First-principles data

Task: estimate the PBEsol on rescaled r²SCAN geometries result for a free-standing 1.58 nm diameter [100] nanowire of Al3Ti [I4/mmm] (D022 structure, 48 atoms per repeat, as Al36Ti12) (remark: not checked against measurements).
Answer: per-atom excess energy E_exc vs. bulk (0 K) 0.538 eV atom⁻¹ and excess energy per unit nominal surface area at 0 K 2.18 J m⁻²